Relaxed structures from a DFT study of IrCl adsorbed on Al/Ir-terminated IrAl(110) precovered with 4.9 I per nm²

They can include metastable forms and reference structures, such as a clean host or a free molecule. Learned potentials proposed many of the starting structures, and made any amorphous part.

A slab (Al32ClI5Ir33), relaxed in rev-vdW-DF2 with the first 32 atoms held:
71
Lattice="10.4141 0 0 -3.4714 9.8185 0 0 0 22.5" pbc="T T F"
Ir 0.868 1.227 6
Al 3.471 1.227 6
Ir 6.075 1.227 6
Al 8.678 1.227 6
Al 0 3.682 6
Ir 2.603 3.682 6
Al 5.207 3.682 6
Ir 7.81 3.682 6
Ir -0.868 6.136 6
Al 1.736 6.136 6
Ir 4.339 6.136 6
Al 6.943 6.136 6
Al -1.736 8.591 6
Ir 0.868 8.591 6
Al 3.471 8.591 6
Ir 6.075 8.591 6
Al 0 0 8.126
Ir 2.603 0 8.126
Al 5.207 0 8.126
Ir 7.81 0 8.126
Ir -0.868 2.455 8.126
Al 1.736 2.455 8.126
Ir 4.339 2.455 8.126
Al 6.943 2.455 8.126
Al -1.736 4.909 8.126
Ir 0.868 4.909 8.126
Al 3.471 4.909 8.126
Ir 6.075 4.909 8.126
Ir -2.603 7.364 8.126
Al 0 7.364 8.126
Ir 2.603 7.364 8.126
Al 5.207 7.364 8.126
Ir 6.084 1.208 10.203
Ir 2.614 3.675 10.205
Al 5.229 3.673 10.22
Ir 7.853 3.658 10.214
Ir -0.87 6.138 10.209
Al 1.742 6.141 10.222
Ir 4.36 6.13 10.209
Ir 0.864 8.592 10.235
Ir 6.08 8.579 10.236
Ir 0.885 1.217 10.255
Al 3.477 1.211 10.286
Al 8.702 1.208 10.298
Al 0.017 3.669 10.281
Al 6.949 6.124 10.262
Al -1.736 8.588 10.312
Al 3.474 8.578 10.251
Ir 4.492 2.437 12.253
Ir 6.156 4.787 12.264
Ir 0.979 4.93 12.26
Ir -2.544 7.225 12.327
Ir 2.672 7.268 12.26
Ir 4.387 9.692 12.297
Al 7.047 2.359 12.397
Ir -0.821 2.458 12.375
Al 1.882 2.551 12.448
Al -1.66 4.866 12.435
Al 3.535 4.892 12.39
Al -0.018 7.356 12.42
Ir -0.775 9.781 12.386
Al 5.236 7.282 12.547
Al 6.919 9.694 12.493
Al 1.784 9.797 12.482
Ir 0.986 1.228 14.183
I 4.83 3.82 14.659
I 1.341 6.367 14.653
I 6.8 0.08 14.848
Cl 2.829 0.026 14.876
I 6.894 7.395 14.897
I -0.864 2.772 15.132

A slab (Al32ClI5Ir33), relaxed in rev-vdW-DF2 with the first 32 atoms held:
71
Lattice="10.4141 0 0 -3.4714 9.8185 0 0 0 22.5" pbc="T T F"
Ir 0.868 1.227 6
Al 3.471 1.227 6
Ir 6.075 1.227 6
Al 8.678 1.227 6
Al 0 3.682 6
Ir 2.603 3.682 6
Al 5.207 3.682 6
Ir 7.81 3.682 6
Ir -0.868 6.136 6
Al 1.736 6.136 6
Ir 4.339 6.136 6
Al 6.943 6.136 6
Al -1.736 8.591 6
Ir 0.868 8.591 6
Al 3.471 8.591 6
Ir 6.075 8.591 6
Al 0 0 8.126
Ir 2.603 0 8.126
Al 5.207 0 8.126
Ir 7.81 0 8.126
Ir -0.868 2.455 8.126
Al 1.736 2.455 8.126
Ir 4.339 2.455 8.126
Al 6.943 2.455 8.126
Al -1.736 4.909 8.126
Ir 0.868 4.909 8.126
Al 3.471 4.909 8.126
Ir 6.075 4.909 8.126
Ir -2.603 7.364 8.126
Al 0 7.364 8.126
Ir 2.603 7.364 8.126
Al 5.207 7.364 8.126
Ir 0.87 1.231 10.219
Al 3.473 1.228 10.24
Ir 6.09 1.216 10.203
Ir 2.601 3.678 10.219
Ir -0.862 6.135 10.248
Ir 4.365 6.109 10.207
Ir 0.881 8.583 10.2
Al 3.495 8.575 10.232
Ir 6.109 8.573 10.204
Al 8.69 1.216 10.269
Al 0.004 3.68 10.303
Al 5.213 3.667 10.282
Ir 7.813 3.676 10.251
Al 1.748 6.129 10.266
Al 6.967 6.119 10.302
Al -1.72 8.59 10.278
Ir -0.806 2.34 12.346
Ir 4.395 2.346 12.293
Ir 0.998 4.89 12.345
Ir 2.737 7.33 12.274
Ir 4.421 9.7 12.28
Ir -0.745 9.802 12.295
Al 6.958 2.364 12.434
Ir 6.099 4.845 12.365
Al -1.662 4.854 12.432
Al 3.526 4.851 12.427
Al 5.298 7.297 12.396
Ir -2.538 7.371 12.356
Al 0.092 7.383 12.426
Al -3.395 9.789 12.425
Al 1.8 9.774 12.386
Al 1.725 2.463 12.463
I 3.12 1.422 14.691
I 3.201 8.77 14.684
Ir 8.19 5.252 14.8
I 8.664 2.68 14.917
I 0.363 5.665 14.92
Cl -2.607 7.578 14.861
I 5.583 4.926 15.133

A slab (Al32ClI5Ir33), relaxed in rev-vdW-DF2 with the first 32 atoms held:
71
Lattice="10.4141 0 0 -3.4714 9.8185 0 0 0 22.5" pbc="T T F"
Ir 0.868 1.227 6
Al 3.471 1.227 6
Ir 6.075 1.227 6
Al 8.678 1.227 6
Al 0 3.682 6
Ir 2.603 3.682 6
Al 5.207 3.682 6
Ir 7.81 3.682 6
Ir -0.868 6.136 6
Al 1.736 6.136 6
Ir 4.339 6.136 6
Al 6.943 6.136 6
Al -1.736 8.591 6
Ir 0.868 8.591 6
Al 3.471 8.591 6
Ir 6.075 8.591 6
Al 0 0 8.126
Ir 2.603 0 8.126
Al 5.207 0 8.126
Ir 7.81 0 8.126
Ir -0.868 2.455 8.126
Al 1.736 2.455 8.126
Ir 4.339 2.455 8.126
Al 6.943 2.455 8.126
Al -1.736 4.909 8.126
Ir 0.868 4.909 8.126
Al 3.471 4.909 8.126
Ir 6.075 4.909 8.126
Ir -2.603 7.364 8.126
Al 0 7.364 8.126
Ir 2.603 7.364 8.126
Al 5.207 7.364 8.126
Ir 0.875 1.219 10.242
Ir 6.074 1.222 10.217
Ir 7.839 3.656 10.204
Ir -0.834 6.12 10.213
Ir 4.353 6.125 10.203
Al 6.968 6.123 10.234
Ir 0.87 8.596 10.219
Al 3.472 8.587 10.238
Ir 6.091 8.579 10.199
Al 3.477 1.232 10.297
Al 8.682 1.208 10.27
Al 0.024 3.667 10.308
Ir 2.606 3.685 10.258
Al 5.218 3.676 10.263
Al 1.752 6.135 10.282
Al -1.72 8.58 10.276
Ir 4.487 2.431 12.321
Ir 6.21 4.879 12.274
Ir -2.533 7.256 12.29
Ir 2.722 7.344 12.29
Ir 4.401 9.701 12.287
Al 1.766 2.4 12.43
Al 6.994 2.401 12.432
Ir 9.539 2.372 12.353
Al -1.64 4.836 12.401
Ir 0.937 4.919 12.374
Al 0.062 7.344 12.425
Al 5.267 7.316 12.386
Al -3.439 9.725 12.414
Ir -0.795 9.738 12.355
Al 5.211 0.009 12.454
Al 3.565 4.922 12.465
Cl 3.802 3.428 14.587
I 6.685 6.286 14.683
I 3.161 8.855 14.693
Ir 1.502 2.895 14.826
I 2.182 0.362 15.008
I 9.401 2.273 15.101
I 0.851 5.448 15.142
